| Compound | Symmetry | Case | Theory | Remark | Result |
|---|---|---|---|---|---|
| TiTaNb$_4$N$_6$ | #156 | - | DFT-PBE | - | formation energy -1.21 eV per atom |
| Si$_2$Ge$_2$C | #8 | - | RPBE | doubtful | density of states within about 0.2 eV of the Fermi level 0.070 states/eV per atom |
| NiI$_2$ | #12 | uniaxial ε_[100] = -2.4%, ε$_⊥$ = 0 | DFT-PBE | - | magnetic moment 0.00 μB per atom |
| SnSi$_5$ | #156 | +2.4% shear, axes [0001] and [11$\bar{2}$0] | DFT (LDA) | - | calculated band gap 0.00 eV |